Simulation summary

Compound & Symmetry & System & Functional & Result \\
\hline
MnP$_2$SnSe$_6$ & - & sheet & r2SCAN meta-GGA & hole effective mass m$_h$* harmonically averaged over directions 0.501 m_0; largest local magnetic moment (spin contribution) 4.261 μB \\
ferroelectric lithium tantalate(11$\bar{2}$0) surface & - & 7.7 Å slab & DFT (PBEsol) & γ$_{surf}$ 1.45 J/m^2 \\
orthorhombic ZrTiSi$_2$ & Pmn2$_1$, #31 & - & SevenNet-l3i5 (machine-learned potential) & mean atomic volume 16.5 A^3/atom \\
monoclinic Si$_2$CO$_6$ & C2, #5 & - & DFT (PBEsol) & formation enthalpy -2.21 eV per atom \\
trigonal InGaSeTe & P3m1, #156 & sheet, 1L nanosheet & DFT-LDA & formation enthalpy -0.32 eV per atom \\
tetragonal Hf$_5$CN$_4$ & I4/m, #87 & neutral hafnium vacancy (next to 2 C and 4 N), 30-atom supercell, elemental reference states & DFT (PBE) & formation energy 3.14 eV \\
trigonal Ga$_2$AsBi(11$\bar{2}$0) surface & P3m1, #156 & 6.5 Å slab & DFT (PBE) & ionization potential (IP) 4.65 eV \\
orthorhombic Ti$_4$NbN$_5$(001) surface & Immm, #71 & 7.5 Å slab & DFT-LDA & work function Φ 3.12 eV \\